clean (0001) facet of Ru, reaction MoCl5 → MoCl4* + Cl* at a full inhibitor layer of acetic acid (bound by AcOH → C2H3O2* + ½ H2; 7.6 per nm²), lateral cell area: 1.57 nm² by optB88-vdW//r2SCAN+rVV10 (remark: not checked against measurements; the inhibitors move aside, over an unknown barrier) => ETS relative to the separated reactants 0.81 eV, ΔETS = ETS(with inhibitor) − ETS(without inhibitor), best site on each surface 5.76 eV
otherwise H-covered Si(001) with a (2×1) reconstruction, reaction SiH2CH3* → SiH* + CH4(g) (elimination from an adsorbed fragment; the group's CH3 leaves with one of its own H atoms) at the two atoms of one dimer (Si-SiH2CH3 and Si-H), 2.36 nm² slab cell by r2SCAN+rVV10 => R(C-H) in the transition-state geometry, new bond 1.51 Å, R(Si-C) in the transition-state geometry, bond broken 2.27 Å, R(Si-H) in the transition-state geometry, bond broken 1.52 Å, lower bound on ν_imag at the transition state 1170 1/cm
CO* on O-precovered Rh(111), 7.9 O nm⁻², simulation cell of 1.01 nm² in the surface plane by r2SCAN+rVV10//rev-vdW-DF2 (remark: the same calculation in rev-vdW-DF2 missed its lab check on clean surfaces; the layer rearranges into a higher form than its reference, and a lower one may exist; the search may have missed a lower arrangement of the layer; the slab's lower magnetic state isn't used) => adsorption energy E_ads (negative = bound) -1.60 eV, weakening of adsorption relative to the clean surface (positive if weaker) 0.70 eV
interstitial O in amorphous Ga-Zn oxide (Ga:Zn = 1:1), at a site where it rests at charge 0 as a peroxide ion, with O bonded to Ga at 1.91 Å, Zn at 2.00 Å, and O bonded to Ga at 1.89 Å, Zn at 2.32 Å by HSE (remark: a learned potential made the glass; not checked against measurements, and a related check on crystals missed; the RPA puts such levels lower in energy; one site in one model) => trap depth Ec − Et (2-/0) 1.48 eV
Al1 Ru1 (No. 221), uniaxial tension along [100] superimposed on a constant hydrostatic pressure of 4 GPa, other stress components relaxed, stress and strain relative to the hydrostatic state by RPBE (remark: not checked against measurements) => ideal strength in tension (first peak of the true stress vs. strain curve) 22.7 GPa, engineering strain at the peak of the tensile stress–strain curve 15 %
ring ligand loss from adsorbed Ni(cyclo[CCHCHCHCH]) to give Ni* and cyclo[CCHCHCHCH]* on the Si termination of NiSi2(111) by rev-vdW-DF2 (remark: this method missed its lab check; no saddle was found on the path) => Ea along the proposed path (from the adsorbed reactant) 0.64 eV
(331)-oriented Co1 Si2 surface, CaF2 type, unreconstructed, vicinal of (111), intact Si-Co-Si terrace layer, 2nd lowest-energy edge (PBEsol, midpoint μ), min. CN = 4 at Si, ΔN_Si = +1 per period vs. bulk + terraces by r2SCAN+rVV10 on rescaled PBEsol geometries (remark: not checked against measurements) => surface energy σ (chemical potentials midway between the pure elements' limits) 2.5 J m⁻²
a-Si:H (10% H, H12Si108 cell), one N2 molecule, bottleneck of one supercell, 11-atom Si ring, centered 1.91 Å from the nearest atom of the pristine host, shortest guest–host distance 2.22 Å for N···H by PBE0-D3(BJ) on r2SCAN+rVV10 geometries (remark: not checked against measurements; a learned potential made the glass; bonds of the glass change; for the intact gas, which may also react with the glass; the gas is partly an ion, which semilocal DFT favours) => permeation energy barrier ΔE_perm (top of the easiest pathway through the glass, with the free gas as zero) 3.50 eV, Ea for diffusion (highest transition state on the easiest route through the glass vs. the most stable site) 3.77 eV
N1 Ti1 (No. 225), compressed along the [100] axis, cell otherwise free to relax by r²SCAN (remark: past the first instability in r2SCAN) => strain energy at 26% compressive strain 3382.0 meV/atom, strain energy at 28% compressive strain 4158.1 meV/atom, strain energy at 30% compressive strain 5004.7 meV/atom
fluorinated bixbyite In2O3(111), with 3.4 F per nm², ligand transfer F* + Sn(acac)2 → acac* + SnF(acac), which hands acac to a top In atom (originally bonded to 3 O and 3 F), 1.78 nm² cell by RPBE//r2SCAN+rVV10 (remark: r2SCAN+rVV10 missed its lab check on barriers; a higher saddle may lie on the way; a lower path may exist; the barrier may be largely the molecule's release from another site) => intrinsic activation energy (relative to the adsorbed reactant) 1.28 eV, transition state energy with respect to the separated reactants 1.97 eV, ETS − E_products(ads) 1.05 eV
Pca2₁ Hf0.5Zr0.5O2 with 18.8% Nd on cation sites, compensated by vacancies on 4.69% of O sites, zero stress, single Hf13Zr13Nd6O61 SQS, single domain, axis 1 ∥ long axis, axis 3 ∥ P (fluorite reference) by r²SCAN (remark: not checked against measurements; the polar phase is strongly distorted) => e33 piezoelectric coefficient -0.17 C/m2, e31 piezoelectric coefficient -0.12 C/m2, e32 piezoelectric coefficient -0.58 C/m2, e15 piezoelectric coefficient 0.14 C/m2, e24 piezoelectric coefficient 0.56 C/m2
Al2 Au1 (No. 225), V_Au–F complex, F coordinated by 2 Al, vacancy formation energy included, F referenced to F2 gas and removed Au to elemental Au by r²SCAN (remark: not checked against measurements) => solution energy E_sol excluding zero-point energy -0.81 eV, zero-point-corrected energy of solution ΔE_sol -0.79 eV
WF5* → WF4* + F* on W(110) by harmonic transition-state theory on RPBE//rev-vdW-DF2 (remark: the saddle is mainly another motion than the bond's breaking) => log10 of the forward rate constant in s⁻¹ at 200 °C 8.5, log10 of the forward rate constant in s⁻¹ at 300 °C 9.2, log10 of the forward rate constant in s⁻¹ at 400 °C 9.6, base-10 logarithm of the per-site reverse rate constant in s⁻¹ at 300 °C and unit coverages 3.8
additional ruthenium atom in the amorphous HfAl2O5 matrix, q = +3, EF = Eg/2 above the VBM, average of the lowest-energy sites of all cells by r²SCAN (remark: not checked against measurements; a learned potential made the glass; the glass settled further in some cells) => formation energy with μ_Ru = E(bulk Ru) 3.52 eV, E_sol vs. isolated Ru atom -2.75 eV
single Al impurity atom in fluorosilicate glass (FSG) (SiOF) with 7% F, EF = Eg/2 above the VBM by r²SCAN (remark: not checked against measurements; the glass is a bond-switching model) => energetically favored charge state 1 e
Pt(111) without adsorbates, one impact of a neutral 14.3 eV Xe atom, polar angle of incidence 45°, impact parameters of 1.61 Å and 0.84 Å with respect to two first-layer Pt atoms, surface temperature 0 K, evaluated when the force on the projectile peaks by r2SCAN molecular dynamics (remark: one trajectory, not a mean) => instantaneous force on the projectile 17.1 eV/Å, distance between the projectile and the nearest Pt atom 2.07 Å, depth z of the projectile (z = 0 at the topmost host atom, z > 0 below) -1.98 Å, projectile kinetic energy 9.81 eV
GaN (P63mc), wurtzite structure, in shear on (0001) along [1-100], other stresses relaxed by r²SCAN => true stress in shear at 1.4% strain 1.34 GPa, true stress in shear at 3.5% strain 3.36 GPa, true stress in shear at 7% strain 6.64 GPa, true stress in shear at 10.5% strain 9.74 GPa, true stress in shear at 14% strain 12.5 GPa, true stress in shear at 17.5% strain 15.0 GPa
amorphous Al2O3 surface bearing 7.2 OH groups per nm², reaction O-H* + MoO2Cl2 → O-MoO2Cl* + HCl at a full inhibitor layer of hexamethyldisilazane (bound by SiMe3(NHSiMe3) + H* → SiC3H9* + SiC3H11N; 2.7 per nm²), A = 1.11 nm², P = 10 Pa by transition-state theory on r2SCAN+rVV10 (remark: not checked against measurements; from a constrained structure, not a true saddle; one patch of a glass that a learned potential made; the products lie above the transition state; the slab has a lower form; with estimated vibrations) => log10 of the net turnover frequency in s⁻¹ at 250 °C, neglecting competing reactions -0.4, log10 of the net turnover frequency in s⁻¹ at 400 °C, neglecting competing reactions -0.3, log10 of the net turnover frequency in s⁻¹ at 550 °C, neglecting competing reactions -0.2
La2 Pb1 Pd2 (No. 127), structure optimized with r2SCAN by r2SCAN+SOC + Boltzmann transport with a constant mean free path (remark: the same calculation in r2SCAN missed its lab check; the mean Hall coefficient's sign depends on the scattering that is assumed) => initial slope dρ_H/dB of the ordinary Hall resistivity for B ∥ a at 295 K (negative if electron-like) 1.04 ×10⁻¹⁰ m³/C, low-field ordinary Hall coefficient RH at 295 K for B ∥ c -1.23 ×10⁻¹⁰ m³/C, directional mean of the ordinary Hall coefficient for ωcτ ≪ 1 at 295 K (RH < 0 for electrons) 0.282 ×10⁻¹⁰ m³/C
amorphous In-Ga-Zn oxide (In:Ga:Zn = 1:1:2), O atom (bonded to 3 In; 3.28 Å from the defect) at an O vacancy holding two H (charge +2; as one H on metal and a hydroxyl; the missing O was bonded to 3 In and 1 Zn; nearest metals Zn at 1.9 Å, In at 2.0 Å, In at 2.3 Å, In at 2.9 Å and Zn at 3.7 Å) by HSE06 on r2SCAN geometries (remark: such values missed their lab check; a learned potential made the glass) => ¹⁷O C_Q 3.36 MHz
amorphous SiO2 with 4.1 OH groups per square nanometer, reaction OH* + CF3COOH → O2CCF3* + H2O (surface group's replacement), 1.45 nm² slab cell by ωB97M-V//r2SCAN+rVV10 (remark: not checked against measurements; one patch of a glass that a learned potential made) => activation barrier from the adsorbed state 1.19 eV, ETS relative to separated reactants 0.20 eV, barrier for the back reaction of the adsorbed products 0.65 eV
the aqueous conversion of [Fe(H2PO2)(H2O)5]²⁺ (octahedral, sextet, ligand bound by 1 O) to [Fe(H3PO2)(OH)(H2O)4]²⁺ (octahedral, sextet, ligand bound by 1 O, protonated at O), balanced by liquid water; ligand, in any protonation state: hypophosphite by ωB97M-V/SMD//B3LYP-D4 with no outer waters (remark: not checked against measurements) => standard Gibbs energy change at 25 °C 3.7 kJ mol⁻¹
InGaZnO4 (amorphous, low density, 5.24 g/cm³), Ga atom (neighbours O at 1.88, 1.92, 1.94, 1.95 and 1.96 Å; nearest metal Zn at 2.80 Å), pristine structure from quench run 2 by LAK ΔSCF on r2SCAN geometries (remark: not checked against measurements; a learned potential made the glass) => ΔEB(Ga 2p) with respect to the pristine-film Ga average -0.53 eV
the gas-phase dissociative electron attachment e⁻ + CF3CH=CF2 → CF2=CH⁻ + CF3, parent molecule: 1,1,3,3,3-pentafluoropropene by r2SCAN-D4//ωB97X-D3(BJ) (remark: not checked against measurements) => thermochemical threshold at 0 K 2.72 eV
dissociation of adsorbed MoF into adsorbed Mo and F on Si-terminated Mo3Si(110) by harmonic transition-state theory on RPBE//rev-vdW-DF2 (remark: the saddle has no imaginary mode on a rigid slab; an earlier saddle may be higher) => log10 of the forward rate constant in s⁻¹ at 200 °C 0.2, log10 of the forward rate constant in s⁻¹ at 300 °C 2.3, log10 of the forward rate constant in s⁻¹ at 400 °C 3.7, base-10 logarithm of the per-site reverse rate constant in s⁻¹ at 300 °C and unit coverages 7.0
monoclinic HfO2 (No. 14), carbon atom occupying an oxygen lattice site next to a tantalum atom occupying a hafnium lattice site, charge state +2, 3-fold coordinated O site, C1 symmetry by r²SCAN => d(C–O) at the defect 1.449 Å, net μ_spin 1 Bohr magnetons
As1 Ga1 (No. 216), ordered alloy with Mg substituting for 1 of 8 Ga atoms, cell formula Ga7MgAs8, SG F-43m, charge 0, tensile axis [111], other σij = 0 by r²SCAN (remark: on a k-mesh that may miss the band edges) => calculated HOMO–LUMO gap under 0% tensile strain (zero if the dopant introduces carriers) 0.00 eV, calculated HOMO–LUMO gap under 1% tensile strain (zero if the dopant introduces carriers) 0.00 eV, calculated HOMO–LUMO gap under 2.5% tensile strain (zero if the dopant introduces carriers) 0.00 eV, calculated HOMO–LUMO gap under 5% tensile strain (zero if the dopant introduces carriers) 0.00 eV, calculated HOMO–LUMO gap under 7.5% tensile strain (zero if the dopant introduces carriers) 0.00 eV, calculated HOMO–LUMO gap under 10% tensile strain (zero if the dopant introduces carriers) 0.00 eV
hydrogen interstitial (H_i) in the vicinity of the Al2O3–4H-SiC(0001) interface, 3.7 Å into the amorphous Al2O3 from interface 1, the Si face, (0001), of 4H-SiC against Al2O3, bonded to 1 O at charge +1, bonded to 2 Al at charge -1 by r²SCAN (remark: one site in one model; its depth differs with its charge; the same calculation in HSE06 missed its lab check) => U_eff (q = 0) -3.28 eV
an intermediate of the gas-phase protolysis Ru(EtCp)(dmpd) + HI → Ru(EtCp)I + Hdmpd, singlet, whose only reacting bonds are the old Ru-C and the new H-C; Hdmpd: 2,4-dimethyl-1,3-pentadiene, dmpd: 2,4-dimethylpentadienyl by PBE0-D3(BJ)//ωB97X-D3(BJ) (remark: not checked against measurements) => enthalpy at 298 K with respect to the infinitely separated reactants -17.6 kJ mol⁻¹
interstitial O in amorphous In-Zn oxide (In:Zn = 5:1), charge -1, with O bonded to In at 2.25 Å, In at 2.34 Å, In at 2.35 Å by r²SCAN (remark: a learned potential made the glass) => QTAIM charge of that O atom -0.92 e
amorphous Ga2O3, Ga atom (neighbours O at 1.85, 1.86, 1.89, 1.95 and 2.31 Å; nearest metal Ga at 2.96 Å; 2.68 Å from the defect) at interstitial H (charge 0; as unbonded H; nearest metals Ga at 2.4 Å, Ga at 2.4 Å, Ga at 2.5 Å, Ga at 2.7 Å and Ga at 3.0 Å) by LAK on r2SCAN geometries (remark: a learned potential made the glass; the isotropic part lacks core polarization; this form is never the stable one in HSE06) => isotropic ⁶⁹Ga hyperfine interaction A_iso -28.4 MHz, principal hyperfine parameter Aii(⁶⁹Ga), smallest by absolute value -27.5 MHz, principal ⁶⁹Ga HFCC (middle in magnitude) -28.2 MHz, principal ⁶⁹Ga hyperfine coupling constant of largest magnitude -29.6 MHz
a-In-Zn-O (cation ratio In:Zn = 1:2), O atom (neighbours Zn at 1.97 Å (which has 4 O), Zn at 2.01 Å (3 O), In at 2.21 Å (5 O), In at 2.27 Å (6 O); 3.26 Å from the defect) at an O vacancy (charge +1; the missing O was bonded to 3 Zn; nearest metals Zn at 1.7 Å, Zn at 1.8 Å, Zn at 2.1 Å, Zn at 2.9 Å and Zn at 3.2 Å) by HSE06 on r2SCAN geometries (remark: a learned potential made the glass; it may ionize in a larger cell; this form is never the stable one in HSE06) => integrated s spin density within the atom's PAW sphere 0.006 electrons, atomic p spin population (PAW sphere) 0.040 electrons